Simulation summary

hydroxylated α-cristobalite SiO₂(101) with 4.9 single silanols per nm², reaction O-Hf(C5H5)(NMe2)2* + N2H4 → O-Hf(C5H5)(NMe2)(NHNH2)* + HNMe2 (co-reactant's ligand exchange; following O-H* + HfCp(NMe2)3 → O-Hf(C5H5)(NMe2)2* + HNMe2; the grafted Hf is bonded to one O of the surface), periodic surface cell, 1.63 nm²
functional: RPBE//r2SCAN+rVV10
remark: not checked against measurements
energy of adsorption before reaction, with negative values for bound states: -0.32 eV
overall reaction energy, from separated reactants to separated products: -0.48 eV
ΔE_rxn from the separated reactants to the adsorbed products, prior to desorption: 0.31 eV
E_des of the gaseous product: -0.80 eV